Computed values

Within SevenNet-0 (machine-learned potential), cubic AgCu4In (F-43m, cubic) is found to have a softest optical mode frequency at q = 0 (negative if unstable) of 64.52 1/cm. cubic Mn6AlGaN2 (Fm-3m, cubic) was studied in PBEsol, where its atomic volume equals 10.3 Å^3/atom. Within PBEsol, trigonal Co2AlGe2 (P-3m1, trigonal) is found to have a ρλ perpendicular to the c-axis of 13.65 10⁻¹⁶ Ω m², a (ρλ)_c of 21.38 10⁻¹⁶ Ω m², a VRH Poisson's ratio of 0.297, an isotropic aggregate V_P of 5.905 km s⁻¹, an isotropic aggregate V_S of 3.171 km s⁻¹ and a θ_D from the mean sound velocity of 445.9 K. MgGe5 (P-62m) was studied in WC, where its electronic density of states near the Fermi level (within about 0.2 eV) equals 0.435 states/eV per atom.